Crystal & Symmetry & System & Theory & Remark & Result \\
\hline
α-aluminium oxide & R-3c, No. 167 & Ni interstitial defect (Ni$_\text{i}$), neutral charge state, isotropic average & r2SCAN + T-matrix and Boltzmann transport & this method missed its lab check & lattice thermal conductivity at 300 K (1e17 defects/cm³) 39.5 W/(m K); lattice thermal conductivity at 300 K (1e18 defects/cm³) 39.2 W/(m K); lattice thermal conductivity at 300 K (1e19 defects/cm³) 36.6 W/(m K); lattice thermal conductivity at 300 K (1e20 defects/cm³) 25.3 W/(m K); lattice thermal conductivity at 300 K (1e21 defects/cm³) 9.87 W/(m K) \\
ZnTe & F-43m & Sb on Zn's site, charge +1, no free-carrier scattering & PBEsol (partly with r2SCAN force constants) + T-matrix and Boltzmann transport & the same calculation in r2SCAN missed its lab check on dopants that give free carriers; the defect's scattering is probably a little low; from a small supercell, whose images affect the defect strongly & lattice thermal conductivity at 300 K (1e17 defects/cm³) 21.3 W/(m K); lattice thermal conductivity at 300 K (1e18 defects/cm³) 19.0 W/(m K); lattice thermal conductivity at 300 K (1e19 defects/cm³) 13.3 W/(m K); lattice thermal conductivity at 300 K (1e20 defects/cm³) 7.42 W/(m K); lattice thermal conductivity at 300 K (1e21 defects/cm³) 3.15 W/(m K) \\
beta-trisilicon tetranitride & - & Se dopant on a N site (Se$_\text{N}$), N 2c site on the threefold axis, -1 charge state, free-carrier scattering neglected, directionally averaged & HSE06 (partly with r2SCAN force constants) + T-matrix and Boltzmann transport & the same calculation in r2SCAN missed its lab check on dopants that give free carriers; the defect's scattering is probably a little low; may not be converged in the phonon mesh; rough, as it's largely extrapolated to long waves; this method makes the pure crystal's conductivity far too high & lattice thermal conductivity at 300 K (1e21 defects/cm³) 26.9 W/(m K) \\
beta-Ga2O3 & C2/m & Ni on Ga's site, octahedral Ga site, charge +1, no free-carrier scattering, 1e20 defects/cm³, averaged over directions & PBEsol (partly with r2SCAN force constants) + T-matrix and Boltzmann transport & the same calculation in r2SCAN missed its lab check on dopants that give free carriers; the change in the bonds probably reaches beyond the atoms calculated & lattice thermal conductivity at 300 K (with only the defect's mass change) 16.9 W/(m K) \\